{"compound": "polar orthorhombic (Pca21) ZrO2 with Ba on 6.25% of the cation sites and compensating vacancies on 3.12% of the O sites", "system": "(001) film at -2% biaxial strain, one quasi-random Zr30Ba2O62 cell, uniform polarization reversal with oxygen crossing the cation planes, through Pbcm", "method": "DFT-LDA", "remark": "not checked against measurements", "switching barrier E_b [meV per formula unit]": 109.0, "E_reversed − E_initial (dopants fixed in place) [meV per formula unit]": 0.1, "switched charge density along c divided by two (P_s) [μC/cm²]": 58.5}
{"compound": "Hf/C co-substituted wurtzite Al₀.₇₅Sc₀.₂₅N (4.17% of cation sites Hf, 4.17% of anion sites C)", "system": "zero external stress, single Al₃₄Sc₁₂Hf₂C₂N₄₆ SQS cell, concerted ferroelectric switching via layered hexagonal geometry", "method": "HSE06 on r2SCAN+rVV10 geometries", "remark": "not checked against measurements", "switching barrier E_b [meV per formula unit]": 102.8}
{"compound": "wz-GaN with a cation-site Lu concentration of 33.3%", "system": "(0001) thin film, in-plane biaxial strain +2%, one Ga₃₂Lu₁₆N₄₈ quasirandom supercell, homogeneous ferroelectric switching along the path through the planar h-BN-like configuration", "method": "DFT-LDA", "remark": "not checked against measurements", "switching barrier E_b [meV per formula unit]": 240.2, "E_reversed − E_initial (dopants fixed in place) [meV per formula unit]": 1.3, "switched charge density along c divided by two (P_s) [μC/cm²]": 102.3}
{"compound": "wurtzite AlN with Mg on 8.33% of the cation sites and Ti on 8.33% of the cation sites", "system": "(0001) film at -2% biaxial strain, one quasi-random Al40Mg4Ti4N48 cell, uniform polarization reversal through the layered hexagonal structure", "method": "HSE06 on r2SCAN+rVV10 geometries", "remark": "not checked against measurements", "switching barrier E_b [meV per formula unit]": 472.5}
{"compound": "polar orthorhombic (Pca21) HfO2 with Mg on 6.25% of the cation sites and Mo on 6.25% of the cation sites", "system": "stress-free, one quasi-random Hf28Mg2Mo2O64 cell, uniform polarization reversal through the tetragonal structure", "method": "GGA-PBEsol", "remark": "not checked against measurements; the tetragonal structure is distorted", "switching barrier E_b [meV per formula unit]": 50.6, "E_reversed − E_initial (dopants fixed in place) [meV per formula unit]": -2.0, "switched charge density along c divided by two (P_s) [μC/cm²]": 54.1}
{"compound": "calcium-doped Hf₀.₅Zr₀.₅O₂ in the polar Pca2_1 phase, Ca on 6.25% of cation sites with compensating V_O on 3.12% of O sites", "system": "(001) film with ε_xx = ε_yy = +2% in the film plane, one Hf₁₅Zr₁₅Ca₂O₆₂ SQS supercell, homogeneous reversal, former spacer layers carrying the polarization afterwards and former polar layers acting as spacers", "method": "GGA-PBEsol", "remark": "not checked against measurements", "switching barrier E_b [meV per formula unit]": 31.7, "E_reversed − E_initial (dopants fixed in place) [meV per formula unit]": 30.0, "switched charge density along c divided by two (P_s) [μC/cm²]": 38.8}
{"compound": "barium-doped Hf₀.₅Zr₀.₅O₂ in the polar Pca2_1 phase, Ba on 3.12% of cation sites with compensating V_O on 1.56% of O sites", "system": "(111) film, -1% biaxial strain, one Zr₁₆Hf₁₅BaO₆₃ SQS, lowest-barrier unconstrained switching path found, 32 f.u.", "method": "GGA-PBEsol", "remark": "not checked against measurements", "switching barrier E_b [meV per formula unit]": 34.8}
{"compound": "anion-doped polar o-ZrO₂ with 3.12% of the anion sites occupied by N and 1.56% of the O sites vacant as charge compensation", "system": "biaxially strained (0%) (111) film, Zr₃₂O₆₁N₂ cell, single-domain reversal with the polar and non-polar spacer layers swapping roles", "method": "r2SCAN+rVV10", "remark": "not checked against measurements", "switching barrier E_b [meV per formula unit]": 50.3, "E_reversed − E_initial (dopants fixed in place) [meV per formula unit]": 33.0, "switched charge density along c divided by two (P_s) [μC/cm²]": 50.8, "spontaneous polarization along the film normal [μC/cm²]": 29.6}
{"compound": "polar o-ZrO₂ co-doped on the cation sublattice with Sr (3.12%) and Ta (6.25%)", "system": "fully relaxed at zero stress, one Zr₂₉Ta₂SrO₆₄ special quasirandom structure, uniform switching path that exchanges the polar and spacer layers", "method": "r2SCAN meta-GGA", "remark": "not checked against measurements", "switching barrier E_b [meV per formula unit]": 35.7, "E_reversed − E_initial (dopants fixed in place) [meV per formula unit]": -0.1, "switched charge density along c divided by two (P_s) [μC/cm²]": 51.3}
{"compound": "titanium-doped ZrO₂ in the polar Pca2_1 phase, Ti on 12.5% of cation sites", "system": "(111) thin film, in-plane biaxial strain -2%, one Zr₂₈Ti₄O₆₄ quasirandom supercell, homogeneous ferroelectric switching with the path passing through the tetragonal polymorph", "method": "DFT-LDA", "remark": "not checked against measurements; the tetragonal structure is distorted", "switching barrier E_b [meV per formula unit]": 35.6, "E_reversed − E_initial (dopants fixed in place) [meV per formula unit]": -2.3, "switched charge density along c divided by two (P_s) [μC/cm²]": 62.3}
{"compound": "polar o-ZrO₂ co-doped on the cation sublattice with Sr (3.12%) and Nb (6.25%)", "system": "zero external stress, single Zr₂₉Nb₂SrO₆₄ SQS cell, concerted ferroelectric switching by O migration across the cation layers via Pbcm", "method": "r2SCAN meta-GGA", "remark": "not checked against measurements", "switching barrier E_b [meV per formula unit]": 132.9, "E_reversed − E_initial (dopants fixed in place) [meV per formula unit]": -1.0, "switched charge density along c divided by two (P_s) [μC/cm²]": 67.9}
{"compound": "wurtzite AlN with Be on 12.5% of the cation sites and Ge on 12.5% of the cation sites", "system": "stress-free, one quasi-random Al36Be6Ge6N48 cell, lowest unconstrained path found for polarization reversal in 48 formula units", "method": "HSE06 on r2SCAN+rVV10 geometries", "remark": "not checked against measurements", "switching barrier E_b [meV per formula unit]": 78.0}
{"compound": "polar o-Hf₀.₅Zr₀.₅O₂ co-doped on the cation sublattice with Mg (3.12%) and Ta (6.25%)", "system": "zero stress, single Zr₁₅Hf₁₄Ta₂MgO₆₄ SQS, lowest-energy unconstrained switching path found, 32 f.u. reversed", "method": "r2SCAN+rVV10", "remark": "not checked against measurements", "switching barrier E_b [meV per formula unit]": 49.6}
{"compound": "polar o-Hf₀.₅Zr₀.₅O₂ co-doped on the cation sublattice with Zn (6.25%) and W (6.25%)", "system": "zero external stress, single Hf₁₄Zr₁₄Zn₂W₂O₆₄ SQS cell, concerted ferroelectric switching by O migration across the cation layers via Pbcm", "method": "GGA-PBEsol", "remark": "not checked against measurements", "switching barrier E_b [meV per formula unit]": 133.3, "E_reversed − E_initial (dopants fixed in place) [meV per formula unit]": 2.7, "switched charge density along c divided by two (P_s) [μC/cm²]": 69.0}
{"compound": "polar o-ZrO₂ co-doped on the cation sublattice with La (6.25%) and Mo (3.12%)", "system": "σ = 0, Zr₂₉La₂MoO₆₄ SQS (one configuration), homogeneous P reversal through P4_2/nmc", "method": "r2SCAN meta-GGA", "remark": "not checked against measurements", "switching barrier E_b [meV per formula unit]": 19.6, "E_reversed − E_initial (dopants fixed in place) [meV per formula unit]": -10.4, "switched charge density along c divided by two (P_s) [μC/cm²]": 45.2}
{"compound": "cation-deficient wurtzite Al₀.₇₅Sc₀.₂₅N with 2.08% of cation sites vacant to compensate Zr on 6.25% of cation sites", "system": "(0001) film, +2% biaxial strain, one Al₃₂Sc₁₂Zr₃N₄₈ SQS, lowest-barrier unconstrained switching path found, 48 f.u.", "method": "r2SCAN+rVV10", "remark": "not checked against measurements", "switching barrier E_b [meV per formula unit]": 39.6}
{"compound": "wz-ZnS with a cation-site Mg concentration of 16.7%", "system": "zero stress, single Zn₄₀Mg₈S₄₈ SQS, lowest-energy unconstrained switching path found, 48 f.u. reversed", "method": "HSE06 on r2SCAN+rVV10 geometries", "remark": "not checked against measurements", "switching barrier E_b [meV per formula unit]": 66.9}
{"compound": "Ca/Hf co-substituted wurtzite GaN with cation-site fractions of 16.7% Ca and 16.7% Hf", "system": "(0001) thin film, in-plane biaxial strain -2%, one Ga₃₂Ca₈Hf₈N₄₈ quasirandom supercell, homogeneous ferroelectric switching along the path through the planar h-BN-like configuration", "method": "GGA-PBEsol", "remark": "not checked against measurements", "switching barrier E_b [meV per formula unit]": 395.0, "E_reversed − E_initial (dopants fixed in place) [meV per formula unit]": -1.6, "switched charge density along c divided by two (P_s) [μC/cm²]": 124.2}
{"compound": "polar orthorhombic (Pca21) Hf0.5Zr0.5O2 with Al on 6.25% of the cation sites and F on 3.12% of the anion sites", "system": "stress-free, one quasi-random Hf15Zr15Al2O62F2 cell, uniform polarization reversal with oxygen crossing the cation planes, through Pbcm", "method": "GGA-PBEsol", "remark": "not checked against measurements", "switching barrier E_b [meV per formula unit]": 139.3, "E_reversed − E_initial (dopants fixed in place) [meV per formula unit]": 2.2, "switched charge density along c divided by two (P_s) [μC/cm²]": 71.2}
{"compound": "Zn/Ti co-substituted wurtzite GaN with cation-site fractions of 8.33% Zn and 8.33% Ti", "system": "(0001) thin film, in-plane biaxial strain 0%, one Ga₄₀Zn₄Ti₄N₄₈ quasirandom supercell, homogeneous ferroelectric switching along the path through the planar h-BN-like configuration", "method": "r2SCAN meta-GGA", "remark": "not checked against measurements", "switching barrier E_b [meV per formula unit]": 463.1, "E_reversed − E_initial (dopants fixed in place) [meV per formula unit]": 1.7, "switched charge density along c divided by two (P_s) [μC/cm²]": 131.2}
{"compound": "polar orthorhombic Hf₀.₅Zr₀.₅O₂ (space group Pca2₁)", "system": "(011) thin film, in-plane biaxial strain -3%, one Hf₁₆Zr₁₆O₆₄ quasirandom supercell, homogeneous ferroelectric switching with the path passing through the tetragonal polymorph", "method": "GGA-PBEsol", "remark": "not checked against measurements", "switching barrier E_b [meV per formula unit]": 48.4, "switched charge density along c divided by two (P_s) [μC/cm²]": 59.8}
{"compound": "wurtzite AlN with Ca on 16.7% of the cation sites and Sn on 16.7% of the cation sites", "system": "stress-free, one quasi-random Al32Ca8Sn8N48 cell, uniform polarization reversal through the layered hexagonal structure", "method": "r2SCAN meta-GGA", "remark": "not checked against measurements", "switching barrier E_b [meV per formula unit]": 259.8, "E_reversed − E_initial (dopants fixed in place) [meV per formula unit]": -12.9, "switched charge density along c divided by two (P_s) [μC/cm²]": 119.8}
{"compound": "gadolinium-doped HfO₂ in the polar Pca2_1 phase, Gd on 6.25% of cation sites with compensating V_O on 1.56% of O sites", "system": "biaxially strained (-3%) (111) film, single Hf₃₀Gd₂O₆₃ SQS, coherent polarization reversal, O-crossing path through Pbcm (cation planes traversed)", "method": "HSE06 on r2SCAN+rVV10 geometries", "remark": "not checked against measurements", "switching barrier E_b [meV per formula unit]": 161.6}
{"compound": "yttrium-doped HfO₂ in the polar Pca2_1 phase, Y on 6.25% of cation sites with compensating V_O on 1.56% of O sites", "system": "biaxially strained (-2%) (001) film, single Hf₃₀Y₂O₆₃ SQS, coherent polarization reversal, O-crossing path through Pbcm (cation planes traversed)", "method": "GGA-PBEsol", "remark": "not checked against measurements", "switching barrier E_b [meV per formula unit]": 142.9, "E_reversed − E_initial (dopants fixed in place) [meV per formula unit]": 2.4, "switched charge density along c divided by two (P_s) [μC/cm²]": 66.7}